Simulation summary

Cd3HgZn4S8 (space group R3m)
functional: HSE06 hybrid DFT
calculated energy band gap: 1.80 eV

SrIr2In9 (space group P6/mmm)
functional: MACE-MPA-0 (machine-learned potential)
E_f: -0.23 eV per atom

Co2S (space group Cmcm), at 2 GPa
functional: PBEsol+DMFT
calculated energy band gap: 0.00 eV

Fe4IrIn5 (space group P4/mmm)
functional: SevenNet-l3i5 (machine-learned potential)
remark: doubtful: it relaxed to a cell whose proportions differ from the given one's by over 8%
E_f: 0.25 eV per atom

RbMg3CdP3 (space group Pmm2)
functional: DFT (PBEsol)
ρ: 3.151 g/cm³
mean nearest-neighbour distance: 2.706 Å
lattice parameter a: 4.318 Å
b-axis lattice constant: 4.351 Å
c lattice constant: 10.20 Å
average Rb-site bond length (20 nearest neighbors): 3.993 Å

Si4CSn3 (space group Cm)
functional: r2SCAN meta-GGA
E_f: 0.39 eV per atom

Cu2GaAlO4 (space group P-3m1)
functional: HSE06 hybrid DFT
calculated minimum direct band gap: 3.924 eV

ordered Al0.8Ga0.2Sb (space group I-4)
functional: vdW-DF3-opt1
calculated minimum direct band gap: 0.989 eV
observed: Al0.8Ga0.2Sb (alloy, F-43m): band gap 1.49 eV (300 K, cast ingot, p-type 8.6e17 to 2.8e18 cm-3, optical)